{"formula": "amorphous Al2O3/amorphous InGaZnO4 heterostructure", "case": "O atom (bonded to 1 Ga at 1.89 Å, 2 Zn at 2.05 to 2.06 Å and 1 In at 2.29 Å; 2.5 Å from the defect's centre; 5.7 Å into the amorphous InGaZnO4 from the other interface) at an O vacancy (charge 0; 6.4 Å into the amorphous InGaZnO4 from the interface) in a stack", "xc": "HSE06 ΔSCF", "remark": "atoms' shifts narrowly missed their lab check; one small model of the interface", "O 1s core-electron binding energy shift (ΔCEBE), zeroed at the interior average of the amorphous InGaZnO4 film without the defect [eV]": 0.03}
{"formula": "intermetallic CuAl2", "sg": "I4/mcm, #140", "case": "cleavage along the (100) plane, C16 structure, cleavage through an atomic plane whose atoms are apportioned to both fragments, Al termination on both faces", "xc": "r²SCAN", "elastic stiffness C′_33 (x′_3 along the plane normal) [GPa]": 200}
{"formula": "CH2 adsorbate on the Si-terminated (011) surface of PtSi (axis setting b < a < c) precovered with 15.8 Si atoms per nm²", "case": "slab area 1.58 × 10⁻¹⁴ cm² per cell", "xc": "r2SCAN+rVV10//rev-vdW-DF2", "remark": "the same calculation in rev-vdW-DF2 missed its lab check on clean surfaces; an adsorbed state may be short-lived; the search may have missed a lower arrangement of the layer", "shift in adsorption energy vs. the clean surface (positive if weaker) [eV]": -0.63}
{"formula": "vitreous Al3O3N", "case": "one N2 molecule, min.-energy site, 1 cell, d(center–nearest atom) = 2.15 Å in pristine glass, min. contact d(N···Al) = 2.36 Å", "xc": "r2SCAN+rVV10", "remark": "not checked against measurements; a learned potential made the glass; for the intact gas, which may also react with the glass", "incorporation energy relative to the isolated gas species (negative if bound) [eV]": 2.07, "zero-point correction to the dissolution energy [eV]": 0.08}
{"formula": "fluorinated (-111)-oriented slab of monoclinic HfO2 with 18.3 × 10¹⁴ fluorine atoms per cm²", "case": "reaction Hf* + 4 F* + 2 PMe3(g) → Hf vacancy + HfF4(PMe3)2(g) at a top Hf atom (originally bonded to 6 F; already out on the surface, 6.3 Å from its lattice site), rebuilt surface structure, A_cell = 1.31 nm²", "xc": "rev-vdW-DF2//r2SCAN+rVV10", "remark": "not checked against measurements; the surface has many rebuilt forms, and lower ones may exist; the surface is metastable, as it has a lower form", "net reaction energy per atom removed [eV]": 0.51}
{"formula": "fluorinated wurtzite ZnO (10-10) surface with an F coverage of 11.9 nm⁻²", "case": "ligand transfer F* + Zn(C2H5)2 → C2H5* + ZnF(C2H5), which hands C2H5 to a top Zn atom (originally bonded to 4 F and 1 O), periodic surface cell, 1.34 nm² in area", "xc": "HSE06-D3(BJ)//r2SCAN+rVV10", "remark": "not checked against measurements; the surface is metastable, as it has a lower form", "most strongly bound state energy found, relative to the isolated reactants [eV]": -1.22}
{"formula": "diamond (C)", "case": "interstitial H paired with substitutional Mg, ground-state structure at each charge state q", "xc": "DD-r2SCAN", "lowest principal value of the defect elastic dipole, q = -1, Fermi energy at the valence-band maximum (expansion positive) [eV]": 26.1, "intermediate principal double-force moment of the defect (elastic dipole, positive = expansive), charge -1, Fermi level at the top of the valence band [eV]": 43.5, "P_max(q = -1, E_F = E_VBM), largest eigenvalue of the elastic dipole tensor (positive = expansion) [eV]": 45.5}
{"formula": "C on Ga's site with added H near the interface of Al2O3 on GaN(0001)", "case": "d = 3.3 Å into GaN, interface 1: Ga-polar GaN(0001)/Al2O3", "xc": "r²SCAN", "remark": "one site in one model; includes a wider rearrangement of the stack; an unsure charge correction; the passivant doesn't stay bonded at the defect; not checked against measurements", "E_B for H relative to H_i 5.1 Å into GaN (E_F at GaN VBM, E_B > 0 bound) [eV]": 0.47}